According to DFT (r2SCAN), Li2BaSrSb2 (space group P63/mmc) has an ε∞ (r2SCAN) of 8.60.

According to DFT (r2SCAN), AsBiO3 (space group P21/m, No. 11) has an ε∞ (r2SCAN) of 5.49.

At the DFT (r2SCAN) level, beta-scandium oxyhydroxide shows an ε∞ (r2SCAN) of 3.84.

According to DFT (r2SCAN), cadmium pyroborate (Cd2B2O5) (space group P-1, No. 2) has an ε∞ (r2SCAN) of 3.23.

According to DFT (r2SCAN), BiIMgSe2 (space group C2/m, No. 12) has an ε∞ (r2SCAN) of 7.98.

At the DFT (r2SCAN) level, RbLiO (space group Pnma) shows an ε∞ (r2SCAN) of 2.95.

According to DFT (r2SCAN), Cs2KBiCl6 (space group Fm-3m) has an ε∞ (r2SCAN) of 2.76.

At the DFT (r2SCAN) level, BiCd2O2(AsO4) (space group Cmc21) shows an ε∞ (r2SCAN) of 4.15.

At the DFT (r2SCAN) level, BiCaIS2 (space group C2/m, No. 12) shows an ε∞ (r2SCAN) of 6.32.

At the DFT (r2SCAN) level, NbRbS3 (space group Cmc21, No. 36) shows an ε∞ (r2SCAN) of 5.89.

At the DFT (r2SCAN) level, OSeZr (space group R-3m, No. 166) shows an ε∞ (r2SCAN) of 7.56.

At the DFT (r2SCAN) level, barium magnesium carbonate (BaMg(CO3)2) (space group R-3, No. 148) shows an ε∞ (r2SCAN) of 2.69.

At the DFT (r2SCAN) level, LiNa2Sb (space group P63/mmc, No. 194) shows an ε∞ (r2SCAN) of 6.73.

According to DFT (r2SCAN), La4O15SrTi4 (space group P321, No. 150) has an ε∞ (r2SCAN) of 5.57.

At the DFT (r2SCAN) level, CdO6SnTe (space group P312, No. 149) shows an ε∞ (r2SCAN) of 3.78.

In the lab, CuBr (F-43m) shows an electronic permittivity of 4.06. At the DFT (r2SCAN) level, gamma-CuBr (space group F-43m) shows an ε∞ (r2SCAN) of 5.10.